[r²SCAN] Ag3CuAl2, thin film exposing the (110) face, ca. 9 Å thick, in the ordered crystal's own setting, outermost Ag sites occupied by Ir: electron work function = 4.65 eV
[LDA] TaNb3Se8 in P-3m1, trigonal: computed energy gap = 0.00 eV
[r²SCAN] (11-20) Y2GaTe surface in R-3m, rhombohedral, 10.1-Å-thick slab: specific surface energy = 1.08 J/m2
[HSE06+D3] Mo2S2SeTe in Cm, monoclinic, two-dimensional crystal, number of layers: 1: average nearest-neighbour interatomic distance = 2.452 Å, out-of-plane distance between the outermost atoms = 3.521 Å, cell parameter a = 3.256 Å, lattice constant b = 5.606 Å
[HSE] (110) CaAuInGa surface in C2/m, monoclinic, 8.2-Å-thick slab (remark: doubtful): average DOS within approximately ±0.2 eV of the Fermi level = 0.359 states/eV per atom
[r2SCAN+D4] Sb4SSe3Te2 in Cm: computed largest eigenvalue gap in the neighborhood of the Fermi level = 0.475 eV, computed ε(lowest unoccupied) − ε(highest occupied) = 0.475 eV
[r2SCAN+rVV10] HfZr3Sb2As2 in P3m1, trigonal, neutral Sb self-interstitial (Sb_i), supercell of 32 atoms: average DOS within approximately ±0.4 eV of the Fermi level = 0.380 states/eV per atom
[r²SCAN] (001) AuZn surface in P213, cubic, 7.5-Å-thick slab (remark: doubtful): average DOS within approximately ±0.2 eV of the Fermi level = 0.265 states/eV per atom
[PET-OMat-S (machine-learned potential)] Zr3Fe2Cu2P4 in P-3m1, trigonal, Hf substitutional on Zr (HfZr) (next to 6 Cu and 6 P), 1/9 substitution: substitution energy E_sub = 0.41 eV
[HSE] Sr3Pd4Sb4 in Pmmm, orthorhombic, neutral Sb-on-Pd antisite defect (SbPd) (site 2 of 3), supercell of 33 atoms: average DOS within approximately ±0.4 eV of the Fermi level = 0.306 states/eV per atom
[GGA-PBEsol] (11-20) InAl2P2Sb surface in P3m1, trigonal, 4.1-Å-thick slab: ionization energy = 5.56 eV
[HSE] TaZn3 in P63/mmc, (0001) surface, 20.0 Å film (remark: doubtful: it includes the strain energy of another functional's geometry): specific surface energy = 1.84 J/m2